Computed values

| Compound | Symmetry | Theory | Formation energy [eV/atom] |
|---|---|---|---|
| NbCo6Ti5 | No. 65 | DFT (r2SCAN) | -0.37 |